Calculated properties

Fe-Pd compound Fe3Pd8 (No. 12) by r2SCAN => formation energy -0.2 eV/atom
Pt-Cd-In compound Pt3Cd2In2 (No. 166) by r2SCAN => formation energy -0.5 eV/atom
BiSiTe3 (No. 162) by vdW-DF-cx => formation energy -0.2 eV/atom
BaZrTe3 (Pnma) by HSE06 => formation energy -1.4 eV/atom
Sm-Au-Ga compound SmAuGa3 (No. 107) by r2SCAN => formation energy -0.7 eV/atom
La2ZnSb4 (lanthanum zinc antimonide) (No. 115) by r2SCAN => formation energy -0.9 eV/atom
BEr4Se3 (No. 65) by r2SCAN => formation energy -1.7 eV/atom
defect chalcopyrite CdIn2Te4 (No. 82) by r2SCAN => formation energy -0.5 eV/atom
Sr-Ni compound Sr8Ni (No. 225) by r2SCAN => formation energy 0.0 eV/atom
F5K2NaOTi (No. 107) by r2SCAN => formation energy -3.3 eV/atom
Zn2SiO4 (I-42d) by r2SCAN => formation energy -2.2 eV/atom; vs measured: Zn2SiO4 (willemite, R-3): formation enthalpy = -2.423 eV/atom (298 K)
LaPdCuSi2 (lanthanum palladium copper silicide) (No. 119) by r2SCAN => formation energy -0.8 eV/atom